Calculated properties

Crystal	Space group	Case	Method	Remark	Result
Zn5MgS5Se	Cm	neutral V_Zn center (site 1 of 5), simulation box of 36 atoms	PBEsol	doubtful	net μ_spin per cell 0.328 μB; maximum local spin moment 0.065 μB
cubic perovskite FeBaO3	-	Sn_Fe center, substitution level 1/8	WC	doubtful: it includes the strain energy of another functional's geometry	substitution energy E_sub -0.19 eV
Al2GaP2Sb	Cm	-	MACE-MPA-0 (machine-learned potential)	-	Debye temperature (elastic) 371.6 K
Al4P2AsSb	Amm2	neutral V_Al center (next to 2 P and 2 Sb), simulation box of 32 atoms	r2SCAN	-	average nearest-neighbor outward relaxation at the defect site -0.217 Å; maximum host-atom displacement 0.499 Å
(110) In3Pd2Mg2 surface	C2/m	7.8 Å thin film	r2SCAN+SOC	-	average DOS within approximately ±0.2 eV of the Fermi level 0.391 states/eV per atom
HgScRbF6	P312	O_F center, 16.7% O-doped	HSE06	doubtful: the result may have an error that comes from the set-up or the analysis	average distance from the impurity site to its closest neighbour 2.061 Å
Pb3SSe2	P21/m	neutral Se vacancy (site 1 of 2), 24-atom cell	HSE06	-	calculated max. energy gap near EF 0.396 eV; calculated E_LUMO − E_HOMO 0.396 eV
TiZrHf2N4	R-3m	-	r2SCAN	-	length of lattice vector a 3.170 Å; unit-cell edge length c 30.96 Å
Ir10CoAu	C2/m	-	r2SCAN	-	R(589 nm) 75.73 %; refractive index n (λ = 589 nm) 2.940; refractive index n (λ = 193 nm) 0.939
(11-20) TlAg2NaSe2 surface	P-3m1	4.5 Å thin film	PBEsol	-	calculated bandgap 1.19 eV
(100) FeRuLaSi2 surface	I-4m2	6.2 Å thin film	PBEsol	-	total magnetic moment per atom 0.29 Bohr magnetons per atom
Pd4Pt6Si5	C2	Co_Pt center (site 5 of 6), substitution level 1/12	HSE06	doubtful: it includes the strain energy of another functional's geometry	substitution energy E_sub 1.36 eV
Mg2PbF6	P-31m	(10-11) surface, 10.3 Å film	HSE06	-	conduction band minimum below the vacuum level 2.08 eV
(101) CoTi4Ge3 surface	I4/mcm	6.6 Å thin film	r2SCAN+rVV10	-	vacuum work function 4.03 eV
(010) LuB2C surface	Pbam	13.5 Å thin film	r2SCAN	-	E_surf 3.02 J/m²
InGaZnO4 (IGZO)	R3m	neutral Ag_i center, 28-atom host supercell, chemical potentials taken from the elemental phases	HSE06	doubtful: it includes the strain energy of another functional's geometry	energy of formation 5.55 eV
(110) Cu2Au3Ge surface	P4/mmm	8.8 Å thin film	SCAN+rVV10	doubtful	average DOS within approximately ±0.2 eV of the Fermi level 0.264 states/eV per atom
AgCo3	P-6m2	-	r2SCAN	-	lowest zone-centre optic mode frequency (negative when imaginary) 63.73 1/cm
Ag2PdCoF6	P-1	(110) surface, 12.8 Å film	PBEsol	-	E_surf 0.57 J/m²
Al4Cu2Co	Cm	-	r2SCAN	-	average DOS within approximately ±0.2 eV of the Fermi level 0.330 states/eV per atom; G_Hill 47.28 GPa; VRH-averaged elastic modulus E 126.4 GPa; ν_VRH 0.337; longitudinal wave velocity of the polycrystalline aggregate 6.025 km/s; transverse sound velocity vt of the polycrystalline aggregate 2.991 km/s
AlInCu2S2Se2	P1	Ti_In center, substitution level 1/4	r2SCAN	-	length of lattice vector a 5.509 Å; lattice constant b 5.517 Å; unit-cell edge length c 6.773 Å; mean dopant–neighbour distance over the 4 closest atoms 2.446 Å; ΔV/V (per-atom volumes) -0.995 %
Sr2CaWN4	Pmn21	Nb substituting for W, 1 in 4	PBEsol	doubtful	substitution energy E_sub 1.11 eV
Ba2SrNBi	P2/m	Sn_Bi center, substitution level 1/6	TM	doubtful: it includes the strain energy of another functional's geometry	substitution energy E_sub 1.00 eV
thortveitite-type Sc2Ge2O7	C2/m	As substituting for Ge, 1 in 8	r2SCAN+D3(BJ)-ATM	-	net μ_spin per cell 1 μB; maximum local spin moment 0.211 μB